According to CCSD(T)//ωB97X-D3(BJ), the removal of one oxygen atom from an isolated NbOBr₂ molecule to leave NbBr₂ (remark: not checked against measurements; some of this molecule's thresholds have a large triples correction) has a bond dissociation energy at 0 K of 7.47 eV.
According to r2SCAN-D4//ωB97X-D3(BJ), the dissociative attachment of a free electron to SiHFI (gas phase, products SiFI⁻ and H) (remark: not checked against measurements) has a thermochemical threshold energy at 0 K of 0.83 eV.
At the scalar-relativistic LDA level, an isolated pair of neutral Cl and K atoms (lowest electronic state found, head-on collision, by centre-of-mass energy) (remark: not checked against measurements) shows a distance of closest approach (at 1 eV) of 1.799 Å, a distance of closest approach (at 3 eV) of 1.720 Å, a distance of closest approach (at 10 eV) of 1.537 Å, a distance of closest approach (at 30 eV) of 1.256 Å, a distance of closest approach (at 100 eV) of 0.960 Å and a distance of closest approach (at 300 eV) of 0.706 Å.
According to RPBE//rev-vdW-DF2, the reaction SiF2N(CH3)2* → N(CH3)2* + SiF2* on Si-terminated MnP-type RhSi(011) (axes b < a < c) has an activation barrier from the adsorbed reactant of 0.44 eV.
According to r2SCAN with semicore states, a Zn atom (bonded to 4 O at 1.85 to 2.25 Å) in amorphous oxide with a metal composition of In:Ga:Zn = 1:1:4 (pristine, quenched model 2) (remark: such values missed their lab check; a learned potential made the glass) has a quadrupole coupling C_Q of ⁶⁷Zn of 35.2 MHz.
According to HSE06 at r2SCAN's lattice, P substituting for C paired with N in an interstitial position in 4H-SiC in P6₃mc (4H polytype, charge 0, C1 symmetry, local vibrational mode: the highest of 2 found about its light atoms, an asymmetric C-N-Si stretch) has a harmonic wavenumber of 1347 cm-1.
According to PBEsol ΔSCF on r2SCAN+rVV10 geometries, a surface Ru atom (bonded to 6 Al and 4 Ru, and to I of the adsorbate; 0.1 Å above the adsorbate-free surface's top heavy atom; one of 5 alike) beside reacted SiI4 (split into ISi (on Ru) and 3 × I (on Ru)) on bare RuAl(110) (coverage 1.00 per nm²) (remark: its lab check passed, but had no case like this; its calibration, in a metal, may not carry over; other products may be lower) has a core-level Ru 3d5/2 binding energy (from the Fermi level, calibrated to one measured line) of 278.76 eV.
According to scalar-relativistic CCSD(T), an isolated pair of neutral Cu and W atoms (lowest electronic state found, head-on collision, by centre-of-mass energy) (remark: not checked against measurements) has a distance of closest approach (at 300 eV) of 0.859 Å.